Simulation summary

PBEsol gives CdSb2O6 (P-31m) (remark: without LO-TO splitting) a highest Γ-point phonon frequency of 645 1/cm.
HSE06 predicts that AgCdAlTe3 (Cm) (-0.8% isotropic strain within the (001) plane) has an average electron effective mass of 0.13 m₀.
PBEsol predicts that TaO2 (P21/c) has a formation enthalpy of -2.7 eV per atom.
r2SCAN predicts that SrNbNO2 (P4/mmm) has a formation enthalpy of -2.5 eV per atom.
r2SCAN gives TiAgSi2 (P4/nmm) (on the lattice of HfAgSi2) a theoretical electronic band gap of 0.0 eV.
r2SCAN+SOC gives trirutile-type MgTa2O6 (-1.5% [110] uniaxial strain) a hole effective mass (harmonic mean over directions) of 1.888 m₀, an energy relative to the unstrained structure of 3.085 meV/atom and a uniaxial tensile stress (negative in compression) of -5.846 GPa.
LDA gives Cu2VSeS3 (Cm) a density of electronic states g(E) within roughly 0.2 eV on either side of the Fermi level of 0.681 states/eV per atom.
rVV10 gives GeH3Cl (Cmc21) an average electron effective mass of 0.50 m₀.